DFT results

Formula  Method  Remark  ΔH‡ (298 K, singlet path, vs. separated reactants) [kJ mol⁻¹]
the gas-phase protolysis MoH2Cp2 + CH3CH(CH3)OH → MoH(CH3CH(CH3)O)Cp2 + H2  PBE0-D3(BJ)//ωB97X-D3(BJ)  the same calculation in ωB97M-V missed its lab check on activation energies  220.1